DFT results

Calculations on trigonal MgCdHg₂Se₄ (P3m1) (P3m1 configuration, 30% heteroatomic pairs) with M06-SX yield a theoretical band gap of 0.91 eV. With hybrid DFT (HSE06), we obtain for tetragonal Pb₂CdO₃ (I4/mmm) a theoretical band gap of 2.06 eV.